DFT results

Q: What does ωB97M-V//ωB97X-D3(BJ) give for gaseous Os(OH) (name: hydroxoosmium)?
A: The weight of Os-centered 6s orbitals in the relaxed anion's excess-electron orbital is 33 %, the weight of Os-centered 5d orbitals in the relaxed anion's excess-electron orbital is 29 %, the weight of O-centered 2p orbitals in the relaxed anion's excess-electron orbital is 17 %, the added-electron orbital character not attributable to occupied free-atom shells (geometry-optimized anion) is 19 % and the RMS orbital radius of the additional electron in the relaxed negative ion is 1.9 Å.